At the PBE+U level, Pb₂NiVO₆ (lead nickel vanadium oxide) [C2/m, monoclinic] shows a net spin moment of 0.00 μB per atom.
According to PBE, VCr₃N₄ (vanadium chromium nitride) [Pmmm, orthorhombic] (remark: not the ground state; doubtful) has an electronic density of states near the Fermi level (within about 0.2 eV) of 0.699 states/eV per atom, a spin polarization around the Fermi energy of 28.56 % and a largest on-site spin moment of 2.204 μB.